DFT results

## bare GaN(10-10), surface Ga atom (bonded to 3 N, and to O of the adsorbate; level with the adsorbate-free surface's top heavy atom) beside intact adsorbed CoCp(CO)2, coverage 1.01 per nm²
PBEsol ΔSCF on r²SCAN+rVV10 geometries results
remark: its lab check passed, but had no case like this; its calibration, in a metal, may not carry over
core-level Ga 2p3/2 binding energy (from the vacuum level of the adsorbate-free surface, calibrated to one measured line): 1121.95 eV

## pristine (010) facet of β-phase Ga2O3, surface Ga atom (bonded to 5 O; 1.7 Å below the adsorbate-free surface's top heavy atom) beside reacted AlMe2Cl (split into CH3AlCl (on Ga and O) and CH3 (on Ga)), coverage 0.73 per nm²
PBEsol ΔSCF on r²SCAN+rVV10 geometries results
remark: its lab check passed, but had no case like this; the surface is metastable, as it has a lower form; its calibration, in a metal, may not carry over; other products may be lower
core-level Ga 2p3/2 binding energy (from the vacuum level of the adsorbate-free surface, calibrated to one measured line): 1123.34 eV

## OH-terminated amorphous InGaZnO4 (6.9 OH nm⁻²), Ga atom (in C2H5Ga; bonded to C, and to 3 O of the surface) of the adsorbed product of the step O-H* + O-GaEt2* → (O)2GaEt* + C2H6 (earlier: GaEt3 binds at O-H and loses Et as C2H6), coverage 0.86 per nm²
HSE06 ΔSCF on r²SCAN+rVV10 geometries results
remark: its lab check passed, but had no case like this; one small patch, and a learned potential made the glass; the surface is metastable, as it has a lower form; its calibration, in a metal, may not carry over; the product may have lower forms
core-level Ga 2p3/2 binding energy (from the vacuum level of the adsorbate-free surface, calibrated to one measured line): 1122.19 eV